r²SCAN run on AgInGa4Te8 [C2, no. 5] finished: r2SCAN band gap without spin-orbit coupling = 0.58 eV